Simulation summary

monoclinic SnPtS3Se (Cm, #8), +2% uniaxial strain along [001] by DD-PBE0 -> calculated smallest direct gap 1.626 eV
tetragonal AgIn2AsSe2 (I-4m2, #119) by r2SCAN -> volume 28.2 Å³/atom
monoclinic Ba2MgCdAu4Zn4 (C2/m, #12) by r2SCAN+rVV10 -> density of states within about 0.4 eV of the Fermi level 0.420 states/eV per atom
triclinic Rb3LuBr4Cl2 (P-1, #2) by PET-OMat-S+D3(BJ) (machine-learned potential) -> energy of formation -2.21 eV/atom
C54 RuAl2, at 3 GPa by r2SCAN (remark: without LO-TO splitting) -> top optical phonon 486 cm-1
tetragonal TiWAl (I4mm, #107) by SevenNet-l3i5 (machine-learned potential) (remark: doubtful: it relaxed to a cell whose proportions differ from the given one's by over 8%) -> energy of formation -0.21 eV/atom
tetragonal CuIn3P2Se2 (P-4m2, #115) by r2SCAN (remark: without LO-TO splitting) -> top optical phonon 329 cm-1
rhombohedral WC2 (R-3m, #166), on the lattice of WB2 by PBEsol -> density of states within about 0.2 eV of the Fermi level 0.383 states/eV per atom
tetragonal LaTi2InC (P4/mmm, #123), on the lattice of LaTi2AlC by r2SCAN -> mean distance to the nearest neighbour 2.420 Å, mean distance from the In site to its 12 nearest neighbours 3.241 Å
orthorhombic Ca3SiO (Imma, #74) by PBEsol (remark: without LO-TO splitting) -> top optical phonon 388 cm-1
orthorhombic BaSnZnSb2 (Cmc21, #36) by PET-MAD-S 1.6 (machine-learned potential) -> lowest optical phonon at the zone centre (negative if imaginary) 43.81 cm⁻¹
rhombohedral AgScO2 (R-3m, #166) by PET-OMat-S (machine-learned potential) (remark: without LO-TO splitting) -> top optical phonon 536 cm-1
monoclinic SrTiF5 (C2/c, #15) by PET-OMat-S (machine-learned potential) -> lowest optical phonon at the zone centre (negative if imaginary) 33.34 cm⁻¹
zinc blende AlAs, +0.75% biaxial strain in the (110) plane by evGW0@r2SCAN -> calculated band gap 2.20 eV; vs measured: unstrained AlAs (zincblende, F-43m): band gap 2.15 eV (300 K, indirect)
hexagonal Lu2NS (P63/mmc, #194) by LAK -> calculated band gap 0.00 eV
SrCu3S3O (Pm) by r2SCAN -> mean distance from S to its 3 nearest neighbours 2.257 Å
Zn2GeSiN4 (I-4) by HSE06 -> calculated band gap 4.02 eV
cubic LaNi2 (Fd-3m, #227), on the lattice of LaRh2 by PBEsol+SOC -> calculated band gap 0.00 eV; vs measured: unstrained LaNi2 (phase not stated): band gap 0 eV (a metal, no gap)
Al2CS (P-4m2) by PBE0 -> calculated band gap 1.84 eV
trigonal HgZn2SSe2 (P3m1, #156) by PBEsol -> volume 23.2 Å³/atom
monoclinic TaHfSe4 (P2/m, #10) by HISS -> density of states within about 0.4 eV of the Fermi level 0.289 states/eV per atom
tetragonal RuCo2NiSi8 (P4/mmm, #123), +1% biaxial strain in the (001) plane by r2SCAN (remark: doubtful) -> density of states within about 0.4 eV of the Fermi level 0.331 states/eV per atom
monoclinic AgSr2LaSe4 (P2/m, #10) by PET-OMat-S (machine-learned potential) -> energy of formation -1.61 eV/atom
Ta2Nb3C2N3 (P-6m2), on the lattice of Ta2Mo3C2N3 by r2SCAN -> resistivity from phonons at 300 K (in the basal plane) 20.32 μΩ cm, resistivity from phonons at 300 K (along c) 158.8 μΩ cm, electron-phonon coupling constant λ 0.423, electrons' mean free path at 300 K 5.532 nm
monoclinic Cu2ZnSiSSe3 (Cm, #8), +0.8% biaxial strain in the (001) plane by HSE06 -> longest distance from Se to its first shell of neighbours 2.513 Å, strain normal to the (001) plane -0.941 %
tetragonal Pt2PdZn4 (I4/mmm, #139) by WC+SOC -> calculated band gap 0.00 eV
tetragonal SrCa3Li2 (P4mm, #99) by PET-MAD-S 1.6 (machine-learned potential) -> volume 37.4 Å³/atom
In4BiSb3S4 (P1) by PET-OMat-S+D3(BJ) (machine-learned potential) -> energy of formation -0.35 eV/atom
tetragonal Cd5S3Te2 (I-4m2, #119) by revPBE0 -> calculated band gap 2.08 eV; vs measured: CdS0.6Te0.4 (alloy): optical gap 1.54 eV (film, direct allowed transition, Tauc plot)
Ba2LaTaS6 (R-3) by r2SCAN+D3(BJ) -> lowest optical phonon at the zone centre (negative if imaginary) 39.90 cm⁻¹, mean electronic relative permittivity 7.274, long-wavelength refractive index (mean over directions) 2.697
cubic Hf3ZrC4 (Pm-3m, #221) by LAK -> density of states within about 0.2 eV of the Fermi level 0.095 states/eV per atom
cubic Ta3Hg (Pm-3n, #223) by SevenNet-l3i5 (machine-learned potential) -> volume 18.7 Å³/atom